Crystal & Symmetry & Method & Bulk modulus B0 [GPa] & measured \\
\hline
wurtzite InAs & P63mc & GFN1-xTB (tight binding) & 53 & InAs (cubic, F-43m): bulk modulus 58 GPa \\
AgBr6InRb2 & Fm-3m, no. 225 & DFT (PBEsol) & 29 & - \\